{"formula": "α-quartz O₂Si", "sg": "P3₂21, No. 154", "case": "Hᵢ–As(Si) center, μ_tot(q = +1) = 1 μB, μ_tot(q = 0) = 0 μB, q = +1 in a metastable atomic configuration", "xc": "hybrid DFT (HSE06)", "remark": "it has rearranged away from the named sites; one charge is never the lowest (negative U); such values missed their lab check", "relaxation energy (charge +1, from the geometry of charge 0) [eV]": 1.23, "Huang Rhys factor (charge +1, from the geometry of charge 0)": 22, "effective phonon energy (charge +1, along the +1/0 configuration coordinate) [meV]": 46, "relaxation energy (charge 0, from the geometry of charge +1) [eV]": 1.64, "Huang Rhys factor (charge 0, from the geometry of charge +1)": 29, "effective phonon energy (charge 0, along the +1/0 configuration coordinate) [meV]": 50}
{"formula": "monoclinic P21/c HfO₂ with 3.12% cation-site Sr doping and 1.56% of O sites vacant for charge compensation", "case": "coherent with the (111) plane of the polar phase at -2% biaxial strain, in its own most stable orientation, one SQS supercell (Hf₃₁SrO₆₃)", "xc": "r2SCAN+rVV10", "remark": "not checked against measurements; the monoclinic phase is strongly distorted", "calculated band gap (counting any defect levels) [eV]": 4.5}
{"formula": "amorphous In-Zn-O with In:Zn = 1:3", "case": "Zn atom (bonded to 4 O at 1.93 to 2.07 Å), non-defective cell, melt-quench realization 1", "xc": "r2SCAN with semicore states", "remark": "such values missed their lab check; a learned potential made the glass", "quadrupole coupling C_Q of ⁶⁷Zn [MHz]": 12.7}
{"formula": "an O vacancy with added S near the interface of SiO2 on Si3N4", "case": "0.2 Å into the amorphous Si3N4 from interface 1", "xc": "hybrid DFT (HSE06)", "remark": "one site in one model; not checked against measurements", "binding energy (positive if bound) relative to a free S atom (charge 0 before and after) [eV]": 4.10, "binding energy (positive if bound) relative to a free S atom (Fermi level at the VBM of amorphous Si3N4) [eV]": 4.10, "binding energy (positive if bound) relative to a free S atom (Fermi level at mid-gap of amorphous Si3N4) [eV]": 4.10}
{"formula": "interstitial oxygen in amorphous InGaZnO₄ quenched at 270 K/ps", "case": "at a site where it rests at charge 0 as a peroxide ion, with O bonded to In at 2.16 Å, In at 2.19 Å, Zn at 2.37 Å, and O bonded to Zn at 1.96 Å, Zn at 2.06 Å, Fermi level at the conduction band minimum, against ½O2", "xc": "DFT (r2SCAN)", "remark": "a learned potential made the glass; not checked against measurements, and a related check on crystals missed; one site in one model", "formation energy (charge 0) [eV]": 0.55, "formation energy (charge -2) [eV]": -0.97}
{"formula": "monoclinic O₂Zr", "case": "Cl(O), charge +2, spin 1/2, on the O site with 3 Zr at a mean 2.09 Å, about C1 symmetry, nucleus: Zr with 6 O at 2.02 to 2.33 Å and 1 Cl at 2.45 Å, 2.33 Å from the atom with the most spin", "xc": "DD-PBE0 on HSE06 geometries", "remark": "this charge is never the stable one; the isotropic part lacks core polarization", "axial ⁹¹Zr hyperfine coupling b (A∥ = a + 2b) [MHz]": -0.88}
{"formula": "Mo monomer on Nb(110)", "xc": "DFT (PBEsol)", "remark": "the same calculation in r2SCAN+rVV10 missed its lab check on metal adatoms", "adsorption energy from the free atom (negative if bound) [eV]": -5.394}
{"formula": "a-InGaZnO (In:Ga:Zn = 2:2:1)", "case": "O atom (bonded to 4 In; 3.26 Å from the defect) at interstitial H (charge -1; as H on metal; nearest metals In at 1.9 Å, In at 2.0 Å, Ga at 2.6 Å, Ga at 3.1 Å and In at 3.1 Å)", "xc": "HSE06 on r2SCAN geometries", "remark": "such values missed their lab check; a learned potential made the glass; usually not the lowest form at this charge", "quadrupole coupling C_Q of ¹⁷O [MHz]": 2.70}
{"formula": "a-InGaZnO (In:Ga:Zn = 1:1:4)", "case": "O vacancy (charge +1; the missing O was bonded to 1 In, 1 Ga and 1 Zn; nearest metals Ga at 1.7 Å, In at 2.1 Å, Zn at 2.4 Å, In at 3.5 Å and In at 3.5 Å)", "xc": "HSE06 on r2SCAN geometries", "remark": "not checked against measurements; a learned potential made the glass; it may ionize in a larger cell; this form is never the stable one in HSE06", "standard deviation of the whole ESR pattern from In, Ga and H hyperfine splittings [mT]": 96.2, "standard deviation of the whole ESR pattern from In, Ga and H hyperfine splittings (without the nucleus that adds most) [mT]": 67.2, "participation ratio of the spin (as a share of a cell of about 160 atoms)": 0.046}
{"formula": "amorphous In-Ga-Zn oxide (In:Ga:Zn = 1:3:6)", "case": "Ga atom (neighbours O at 1.92, 1.92, 1.94, 1.95 and 1.97 Å; nearest metal Ga at 2.84 Å; 4.21 Å from the defect) at an O vacancy (charge +1; the missing O was bonded to 1 Ga and 3 Zn; nearest metals Ga at 1.6 Å, Zn at 2.0 Å, Zn at 2.0 Å, Zn at 2.6 Å and Zn at 3.5 Å)", "xc": "HSE06 on r2SCAN geometries", "remark": "not checked against measurements; a learned potential made the glass; this method's Ga and In couplings were 30 to 70% too small in two measured radicals; the isotropic part lacks core polarization; this form is never the stable one in HSE06", "isotropic ⁶⁹Ga hyperfine coupling [MHz]": 42.3, "principal ⁶⁹Ga hyperfine value (smallest in size) [MHz]": 39.6, "principal ⁶⁹Ga hyperfine value (middle in size) [MHz]": 40.2, "principal ⁶⁹Ga hyperfine value (largest in size) [MHz]": 46.9}
{"formula": "F on O's site in amorphous In-Ga-Zn oxide (In:Ga:Zn = 3:2:1)", "case": "at an O site originally bonded to Zn at 2.01 Å, In at 2.04 Å, In at 2.10 Å", "xc": "HSE06 (relaxed in HSE06)", "remark": "a learned potential made the glass; not checked against measurements; one site in one model", "reaction energy of filling the O vacancy (negative if favourable) (from ½F2, charge 0 when empty and +1 when filled, Fermi level at the conduction band minimum) [eV]": -4.11, "reaction energy of filling the O vacancy (negative if favourable) (from ½F2, charge +2 when empty and +1 when filled, Fermi level at the conduction band minimum) [eV]": -4.08}
{"formula": "gas-phase dissociative electron attachment e⁻ + NiH(acac) → NiH⁻ + acac", "case": "acac: acetylacetonato", "xc": "PBE0-D3(BJ)//ωB97X-D3(BJ)", "remark": "not checked against measurements; a ground state's spin is unsure", "thermochemical threshold energy at 0 K [eV]": 3.08}
{"formula": "gaseous YCl2(CO)", "case": "name: carbonyldichloroyttrium", "xc": "ωB97M-V//ωB97X-D3(BJ)", "remark": "not checked against measurements", "adiabatic ionization energy [eV]": 6.48}
{"formula": "reaction Si(OSiH₃)F₂-OSiH₃ + HF + CH3COOH (aq, Si-O cleavage, SiO₂ cluster model)", "case": "with 3 extra water molecules treated explicitly, 1 mol L⁻¹ preassembled etchant, via an associative pathway", "xc": "ωB97M-V/SMD//B3LYP-D4", "remark": "this method missed its lab check; the change with temperature is unreliable", "Gibbs energy barrier at 80 °C (largest rise from the reactants or any minimum reached first) [kJ/mol]": 48.2, "log10 of the Eyring rate per bond in s⁻¹ (80 °C, 1 mol/L of preassociated etchant)": 5.7}
{"formula": "(2×1) Si(100) with Cl on every dimer atom, one each", "case": "etch step (*Si)2(*SiCl)Si• + C2F6(g) → (*Si)2(*SiCl)SiF + CF3(CF2)(g) (the dangling bond taking F from C2F6), lateral cell area of 1.18 nm²", "xc": "transition-state theory on HSE06-D3(BJ)//r2SCAN+rVV10", "remark": "this method missed its lab check on barriers; semilocal DFT tends to lower or remove radicals' barriers", "log10 of the rate of crossing the barrier in s⁻¹ (from the gas at 1 Torr, per free site, 25 °C)": -16.6, "log10 of the rate of crossing the barrier in s⁻¹ (from the gas at 1 Torr, per free site, 250 °C)": -8.4, "log10 of the rate of crossing the barrier in s⁻¹ (from the gas at 1 Torr, per free site, 600 °C)": -3.8, "log10 of the rate constant of crossing the barrier in s⁻¹ (from the adsorbed state, 25 °C)": -7.9, "log10 of the rate constant of crossing the barrier in s⁻¹ (from the adsorbed state, 250 °C)": 1.1}
{"formula": "Si–O bond cleavage in Si(OH)F₂-OSiH₃ (a cluster model of SiO₂) by HF together with H₃O⁺ in aqueous solution", "case": "with 3 extra water molecules treated explicitly, 1 mol L⁻¹ preassembled etchant, via an associative pathway", "xc": "ωB97M-V/SMD//B3LYP-D4", "remark": "this method missed its lab check", "Gibbs energy barrier at 25 °C (largest rise from the reactants or any minimum reached first) [kJ/mol]": 45.9, "log10 of the Eyring rate per bond in s⁻¹ (25 °C, 1 mol/L of preassociated etchant)": 4.8}